Calculated properties

LaCu7O12 (Im-3), Zn substituting for Cu (6-fold site), 1 in 14
functional: r²SCAN
substitution energy: -1.29 eV

Ba2MgAu4Si3 (P-4m2), As substituting for Si (4-fold site), 1 in 12
functional: rev-vdW-DF2
remark: doubtful: it includes the strain energy of another functional's geometry
substitution energy: -0.58 eV

Cs₃TeO₃F₃ (R3), substitutional Cl impurity at the O site, 1 out of 9
functional: SevenNet-l3i5 (machine-learned potential)
substitution energy: 0.37 eV

alpha-yttrium dicarbide, substitutional Mo impurity at the Y site, 1 out of 16
functional: r²SCAN+SOC
substitution energy: 4.12 eV

PdMoTi₂ (P4/mmm), substitutional Hf impurity at the Mo site, 1 out of 8
functional: HSE
substitution energy: 0.91 eV

In₅Ba₃ (P6₃/mmc), substitutional Pb impurity at the In site (3-fold site), 1 out of 20
functional: r²SCAN+SOC
remark: doubtful: it includes the strain energy of another functional's geometry
substitution energy: -0.28 eV

lithium triniobate (Cmcm), substitutional Pb impurity at the Li site, 1 out of 4
functional: HSE
substitution energy: 3.02 eV

WSTe, As substituting for Te in a sheet, 1 in 12
functional: GGA-PBEsol
substitution energy: 0.82 eV

Co4InSe8 (F-43m), Ge substituting for In, 1 in 4
functional: PET-OMAD-S (machine-learned potential)
substitution energy: 0.17 eV

Ti6Ru5Ir (Immm), Hf substituting for Ti (next to 2 Ir and 6 Ru), 1 in 12
functional: r²SCAN
substitution energy: 0.25 eV

Zr3PtPd2Zn3 (P31m), Ag substituting for Pd, 1 in 6
functional: GGA-PBEsol
substitution energy: 1.42 eV

SrPt4As6 (C2/c), Sn substituting for As (site 2 of 3), 1 in 24
functional: r²SCAN+D3(BJ)
substitution energy: 1.23 eV

beta-gallium(II) sulfide, substitutional Si impurity at the S site, 1 out of 16
functional: LDA
remark: doubtful: it includes the strain energy of another functional's geometry
substitution energy: 3.58 eV

Ge₂Si₁₃C (Cm), substitutional P impurity at the Si site (site 13 of 13), 1 out of 39
functional: GGA-PBEsol
substitution energy: -0.12 eV

CoTaSi (F4̄3m), substitutional Hf impurity at the Ta site, 1 out of 8
functional: GGA-PBEsol
substitution energy: 0.21 eV

CsCaHF2 (P4/mmm), Sr substituting for Cs, 1 in 8
functional: SevenNet-0 (machine-learned potential)
substitution energy: -0.46 eV

Cr₃TlSe₅ (P1̄), substitutional Ni impurity at the Cr site (site 3 of 4), 1 out of 12
functional: HSE
substitution energy: 1.23 eV

GaAu₂MgBa (I4̄m2), substitutional In impurity at the Au site, 1 out of 10
functional: optB86b-vdW
remark: doubtful: it includes the strain energy of another functional's geometry
substitution energy: 0.76 eV

Ca3AuAl3Ge2 (P31m), Pb substituting for Al, 1 in 9
functional: HSE
substitution energy: 0.89 eV

TlSe-type GaInTe₂, substitutional Ta impurity at the In site, 1 out of 8
functional: SevenNet-l3i5 (machine-learned potential)
remark: doubtful: the cell's symmetry or starting geometry may have kept it from a lower structure
substitution energy: 2.70 eV

Al₃Ga₄As₇ (Imm2), substitutional Si impurity at the As site (site 4 of 7), 1 out of 14
functional: r²SCAN
substitution energy: 1.73 eV

BiAs₂S₄ (P1), substitutional Ge impurity at the As site (site 4 of 4), 1 out of 8
functional: rev-vdW-DF2
remark: doubtful: it includes the strain energy of another functional's geometry
substitution energy: 0.26 eV

A15 niobium-germanium (Pm3̄n), substitutional Re impurity at the Nb site, 1 out of 24
functional: LDA
remark: doubtful: it includes the strain energy of another functional's geometry
substitution energy: -0.14 eV

TiHf₂Mg₂ (I4/mmm), substitutional Zn impurity at the Mg site, 1 out of 10
functional: HSE
substitution energy: -0.13 eV

NbAu2 (P6/mmm), Mn substituting for Nb, 1 in 9
functional: HSE
remark: doubtful
substitution energy: 0.17 eV

In₂MgSr₂ (P4/mbm), substitutional Zn impurity at the In site, 1 out of 12
functional: r²SCAN
remark: doubtful
substitution energy: 0.71 eV

copper(I) hexafluoroantimonate (Fm3̄m), substitutional P impurity at the Sb site, 1 out of 4
functional: r²SCAN
substitution energy: -1.47 eV

NiRu₃La₂ (R3̄m), substitutional Hf impurity at the La site, 1 out of 8
functional: optB88-vdW
remark: doubtful: it includes the strain energy of another functional's geometry
substitution energy: 0.04 eV

Zn₂Hf₃Y₂ (R3m), substitutional Cd impurity at the Zn site (next to 4 Hf, 4 Y and 3 Zn), 1 out of 8
functional: HSE
remark: doubtful: it includes the strain energy of another functional's geometry
substitution energy: 0.27 eV

V₃TaTe₈ (P6̄m2), substitutional Se impurity at the Te site (site 4 of 4), 1 out of 24
functional: r²SCAN+D3(BJ)
substitution energy: -0.56 eV

YAlCO (P63mc), As substituting for C, 1 in 8
functional: r²SCAN
substitution energy: 0.39 eV

WSrBa₂O₆ (C2/m), substitutional P impurity at the O site (5-fold site), 1 out of 24
functional: r²SCAN
substitution energy: 6.55 eV